DFT results

formula  symmetry  case  functional  remark  result
hydroxylated m-HfO2(-111) with 2.3 terminal and 2.3 bridging OH groups per nm²  -  band of the skeletal bend at Hf bonded to seven O (mixed with the symmetric Hf-O stretch of OH bonded to two Hf; skeletal bend at Hf bonded to two Cl and four O; 2 modes per cell) at the reacting site after the step O-HfCl3* + H2O → O-HfCl2(OH)* + HCl (earlier: HfCl4 binds at O-H and loses Cl as HCl), computational cell 1.3 nm² in area  r2SCAN+rVV10  such values missed their lab check in r2SCAN+rVV10; the product may have lower forms; less sure, as it couples to atoms that were held  intensity-weighted ⟨ν̃_harm⟩ 512 cm-1; harmonic wavenumber with deuterium substituted for hydrogen 502 cm-1
amorphous indium gallium oxide (1:1 In:Ga) with one O replaced by N  -  site: O, original bonds: O–Ga 1.84 Å, O–Ga 1.84 Å, O–In 2.18 Å  HISS  a learned potential made the glass; not checked against measurements, and a related check on crystals missed; one site in one model; includes a lasting rearrangement of the glass  transition level ε(+1/-1) measured down from the CBM 0.82 eV; transition level ε(+1/-1) measured from the VBM 2.97 eV
Ni(acac)2 adsorbed on Ni/Si-terminated NiSi(111) precovered with 2.6 Si per nm²  -  1.54 nm² cell, acac: acetylacetonate  optB88-vdW//rev-vdW-DF2  the same calculation in rev-vdW-DF2 missed its lab check on clean surfaces; it binds differently on the clean surface  adsorption energy difference from the bare surface (positive if weaker) 0.81 eV
polar orthorhombic (Pca21) HfO2 with Ti on 6.25% of the cation sites  -  (111) film at 0% biaxial strain, one quasi-random Hf30Ti2O64 cell, single domain, axis 1 the long one and 3 along the polarization as counted from fluorite  LDA  not checked against measurements  clamped-film piezoelectric coefficient d33,f along the film normal -0.94 pm/V
cleavage of chlorine from surface-bound SiCl2I2, with SiClI2 and Cl both staying adsorbed, on CoSi2(111) terminated by silicon  -  -  RPBE//rev-vdW-DF2  the reactant is unbound in this method, so this means little  E_a from the adsorbed reactant 1.22 eV
low-density amorphous InGaZnO4 (5.53 g/cm³)  -  O atom (bonded to 2 In and 2 Zn; 3.04 Å from the defect) at an O vacancy holding two H (charge 0; as two H on metals; the missing O was bonded to 1 In and 2 Ga; nearest metals Ga at 1.6 Å, In at 2.2 Å, Ga at 2.5 Å, Zn at 2.9 Å and Ga at 3.6 Å)  r2SCAN  not checked against measurements; a learned potential made the glass; with the core hole its sign may differ  O 1s BE shift (initial state only) vs. mean O BE of the defect-free film -0.36 eV; defect-induced initial-state shift in the O 1s binding energy of the same atom 0.10 eV
Co(CH2CHCH2)* + H* → Co* + CH3CHCH2* over the Al/Co-terminated CoAl (110) surface  -  -  harmonic transition-state theory on rev-vdW-DF2  this method missed its lab check on barriers; the program warned about an electronic state  log10 k_fwd (s⁻¹ per site, unit coverages) at 200 °C -2.0; log10 k_fwd (s⁻¹ per site, unit coverages) at 300 °C 0.5; log10 k_fwd (s⁻¹ per site, unit coverages) at 400 °C 2.2; lg(k_rev/s⁻¹) at 300 °C, site-normalised, unit coverages 3.8
bare W(110)  -  inhibitor layer of p-toluidine (bound by toluidine → C7H8N* + ½ H2), 1.48 nm² cell  rev-vdW-DF2//r2SCAN+rVV10  r2SCAN+rVV10 missed its lab check on layers' densities and losses  incremental reaction energy per molecule from 0 to 0.7 molecules per nm² -3.09 eV; incremental reaction energy per molecule from 0.7 to 1.3 molecules per nm² -2.96 eV; incremental reaction energy per molecule from 1.3 to 2 molecules per nm² -1.73 eV; incremental reaction energy per molecule from 2 to 2.7 molecules per nm² 0.98 eV
CH3-terminated amorphous SiO2 (4.1 Si-CH3 nm⁻²)  -  C atom (in a molecule with no bond to the surface; bonded to 3 C) of intact adsorbed benzaldehyde, surface concentration Γ = 0.69 nm⁻²  HSE06 ΔSCF on r2SCAN+rVV10 geometries  its lab check passed, but had no case like this; one small patch, and a learned potential made the glass; at best metastable, as a reacted form is lower  BE(C 1s) relative to E_vac of the surface prior to adsorption (single-line experimental calibration) 289.75 eV
cubic Y2O3  -  Cu-on-Y substitution, lattice site of multiplicity 8 and Wyckoff letter a, bonded to 6 O, bond lengths averaging 2.28 Å  HSE06  less sure for a partly filled d or f shell; a charge may not be stable; the host's gap may be too narrow; this method missed its lab check  transition level ε(+1/0) measured from the VBM 0.51 eV; transition level ε(+1/0) measured down from the CBM 5.14 eV
zinc-blende Si0.5Ge0.5  F-43m, #216  B-on-Si substitution adjacent to a Si vacancy, an ordered alloy, charge -1, spin 1, about Cs symmetry, nucleus: Si with 4 Ge at 2.40 to 2.42 Å, 4.44 Å from the atom with the most spin, mean of 2 alike  PBEsol on HSE06 geometries  -  net spin within the atom's Voronoi cell 0.054 electrons
surface reaction SiF3I_ads → SiF3_ads + I_ads on CoSi(100), Co/Si termination  -  -  r2SCAN+rVV10//rev-vdW-DF2  not checked against measurements; the slab's lower magnetic state isn't used  ΔE_r (each adsorbed species calculated separately) -1.36 eV
Sr and Ti co-doped wurtzite GaN (4.17% and 4.17% of cation sites, respectively)  -  zero pressure, one Ga44Sr2Ti2N48 SQS  r2SCAN+rVV10  -  Bader charge of Ga (average) 1.66 e; Bader charge of Sr (average) 1.44 e; Bader charge of Ti (average) 2.04 e; Bader charge of N (average) -1.66 e
rock salt-type AlN:Ca,Si (12.5% Ca, 12.5% Si, relative to all cations)  -  zero pressure, one Al36Ca6Si6N48 SQS  r2SCAN+rVV10  -  Bader charge of Al (average) 2.52 e; Bader charge of Si (average) 3.09 e; Bader charge of Ca (average) 1.38 e; Bader charge of N (average) -2.45 e
Hf0.5Zr0.5O2 in the tetragonal P42/nmc structure with Ho replacing 6.25% of the cations, charge-balanced by vacancies on 1.56% of the O sites  -  zero pressure, one Hf15Zr15Ho2O63 SQS  r2SCAN+rVV10  -  mean Born effective charge on Ho atoms 3.99 e; mean Born effective charge on Hf atoms 5.28 e; mean Born effective charge on Zr atoms 5.40 e; mean Born effective charge on O atoms -2.67 e
model native oxide of W: a-WO3, 4.1 OH nm⁻²  -  reaction SiMe3(NMe2) → SiC5H15N(H)* (in which the surface's O-H bond parts, with what it took from the surface in brackets; SiMe3(NMe2) = (dimethylamino)trimethylsilane), 1.46 nm² supercell, gas pressure 10 Pa  transition-state theory on HSE06-D3(BJ)//r2SCAN+rVV10  r2SCAN+rVV10 missed its lab check on sticking probabilities; no saddle was found; one patch of a glass that a learned potential made; the product can fall back, so it assumes a further step that takes 1 s  log10 of net reaction events per site per second at 150 °C, disregarding competing reactions 4.4; log10 of net reaction events per site per second at 250 °C, disregarding competing reactions 2.6; log10 of net reaction events per site per second at 350 °C, disregarding competing reactions -0.1; log10 of net reaction events per site per second at 450 °C, disregarding competing reactions -2.1
AlMe3 adsorbed on bare TiN(111), ending in Ti  -  intact molecule, surface coverage 1.08 nm^-2  r2SCAN+rVV10  this method missed its lab check; the program warned about an electronic state; the slab's magnetism is unchecked; the slab's magnetism is probably much exaggerated; counts from the monomer, though the vapour can be largely dimers; at best metastable, as a reacted form is lower in r2SCAN+rVV10  ΔE_ads (negative means binding) -3.01 eV
AlRu  Pm-3m, #221  surface step with line direction [001] on the (110) plane, unreconstructed monolayer-high step on vicinal (320) with 10.5 Å wide terraces, second most favorable edge termination in PBEsol at the midpoint of the chemical potential range, 8-fold Ru as its least coordinated atom, Al-deficient by 0.5 atoms per step repeat compared with bulk plus terraces, at the 13-fold coordinated Al atom with a 3.09 Å bond cutoff  PBEsol  -  displacement u_⊥ from the bulk lattice site (normal to the vicinal plane, positive outwards) -0.15 Å; mean bond strain with respect to the bulk crystal -1.8 %
isolated neutral H–Ir diatomic system  -  lowest-lying state found, measured from the free-atom dissociation limit  scalar-relativistic r2SCAN  not checked against measurements  pair interaction energy at an interatomic distance of 0.07 Å 8347.0 eV; pair interaction energy at an interatomic distance of 0.1 Å 4750.6 eV; pair interaction energy at an interatomic distance of 0.125 Å 3248.3 eV; pair interaction energy at an interatomic distance of 0.15 Å 2321.4 eV; pair interaction energy at an interatomic distance of 0.2 Å 1287.7 eV; pair interaction energy at an interatomic distance of 0.25 Å 783.3 eV
N dangling bond (backed by two Si) near the interface of Si3N4 on the polar faces of GaN  -  4.8 Å into the amorphous Si3N4 from interface 2, the N face, (000-1), of GaN against Si3N4, total charge 0, reaction: N• + H2 → N-H + H  r2SCAN + harmonic transition-state theory  one path at one site in one model; only H's modes are counted; no tunnelling; not checked against measurements  KIE (k_H/k_D) of the reverse reaction at 125 °C 1.9; KIE (k_H/k_D) of the reverse reaction at 400 °C 1.7
Mn atom at the [1-210]-axis symmetric tilt grain boundary on the (10-11) plane of hcp Ru  -  Γ = 1/0.66 atoms/nm²  r2SCAN  this method missed its lab check  E_seg,min (from a bulk Ru substitutional site, negative if bound) -0.24 eV
wurtzite AlN with Ca on 8.33% of the cation sites and Ge on 8.33% of the cation sites  -  stress-free, one quasi-random Al40Ca4Ge4N48 cell  PBEsol  -  clamped static relative permittivity perpendicular to the c axis 8.97; c-axis static dielectric constant, strain-clamped 10.61
MoSi2(10-11) surface reaction MoO2Br2* → MoOBr2* + O* (hexagonal crystal structure, Si-terminated slab)  -  -  optB88-vdW//rev-vdW-DF2  the same calculation in rev-vdW-DF2 missed its lab check  E_a from the adsorbed reactant 0.71 eV; apparent activation barrier, referenced to the gas-phase reactant -2.70 eV
aqueous cleavage of the Si-N bond of Si(OPO(OH)2)(OH)2-NHSiH3 (a cluster model of nitride in phosphoric acid) by water  -  associative route in pure H₂O, 3 explicit waters in addition to the reactants  PBE0-D3(BJ)/SMD//B3LYP-D4  this method missed its lab check; ωB97M-V's Si-N barriers are far below those from measured etch rates  ΔG‡ at 25 °C (maximum rise in G from the reactants or any prior minimum) 40.3 kJ mol⁻¹; log10(k_Eyring/s⁻¹) per bond at 25 °C in pure water 5.7
V_O near the HfO2/Si(001) interface  -  lower Si(001)/a-HfO2 interface (interface 2), 2.6 Å into the a-HfO2, site bonded to 3 Hf  TASK  one site in one model; one charge is only metastable; the glass itself may hold the carrier; a lower structure may be missing; the same calculation in HSE06 missed its lab check  thermodynamic transition level ε(+2/+1) relative to the Si valence band maximum 1.09 eV
gas-phase dissociative ionization e⁻ + Mo(EtCp)(CO)2(NO) → Mo(EtCp)(CO)(NO) + CO⁺ + 2 e⁻  -  -  r2SCAN-D4//ωB97X-D3(BJ)  not checked against measurements  thermochemical threshold at 0 K 16.25 eV
single oxygen atom on the (111) face of silver  -  -  RPBE  the same calculation in r2SCAN+rVV10 missed its lab check on barriers  lowest hopping diffusion barrier 0.303 eV
bixbyite In2O3  -  Ca_i migration, path: the lowest for long-range travel, charge +2  PBEsol  not checked against measurements  diffusion energy barrier 1.30 eV; migration volume (positive if pressure raises the barrier) 5.9 Å3; rate of change of the diffusion barrier with equibiaxial tensile strain in the (001) plane, lowest value over orientations -151 meV/%; strain derivative of the migration barrier for biaxial strain in the (001) plane (tensile positive), maximum over orientations 30 meV/%; lowest (signed) strain coefficient of the migration energy among orientations, under uniaxial tension along [110] -125 meV/%; maximum strain derivative of the migration barrier over orientations, uniaxial stress along [110] (tensile strain positive) 63 meV/%
rutile TiO2 with 2 Sc for Ti and 1 O vacancy in 8 formula units  -  lowest arrangement found, stress-free, space group Imm2, the ideal rutile cell's axes a ≤ b, single domain at 0 K and fixed strain  r2SCAN+rVV10 with PBEsol's Born charges and ε∞  this method missed its lab check; undoped rutile TiO2 comes out much too soft  lowest principal value of the static dielectric constant κ 19.1; middle eigenvalue of ε_static 39.3; largest principal zero-frequency dielectric constant 55.7
TiN(001)/a-HfO2/TiN(001) MIM structure with 5.2 added oxygen atoms per nm²  -  Ti atom (bonded to 4 N at 2.02 to 2.20 Å and 2 O at 2.07 to 2.23 Å; 2.2 Å from the defect's centre; in the electrode's outer plane) at an N vacancy (in the electrode's outer plane) in a stack  r2SCAN ΔSCF  atoms' shifts narrowly missed their lab check; one small model of the interface; the stack has a lower, rebuilt form; atoms move off their sites  Ti 2p3/2 core-level binding energy referenced to E_F and calibrated against one experimental peak 456.00 eV; ΔBE of Ti 2p (reference: mean line inside the electrode, defect absent) 0.94 eV
HfSiO4/Si(001) stack  -  mean line of the regular O atoms inside the amorphous HfSiO4 in a stack  PBEsol ΔSCF on HSE06 geometries  one small model of the interface  XPS binding energy of O 1s from the silicon valence-band edge, calibrated to a single measured peak 531.69 eV
amorphous InGaZnO_x (In/Ga/Zn molar ratio 2/1/1)  -  O atom (bonded to 3 In and 1 Zn; to 2 In and 1 Zn without the defect; 3.61 Å from the defect) at interstitial H (charge -1; as a hydroxyl; nearest metals Ga at 2.4 Å, In at 2.7 Å, In at 2.7 Å, In at 2.8 Å and In at 2.8 Å)  LAK on r2SCAN geometries  such values missed their lab check; a learned potential made the glass; metals trap two of the electrons, and in HSE06 such forms are almost never as stable as charge +1  nuclear quadrupole coupling constant C_Q of ¹⁷O 3.57 MHz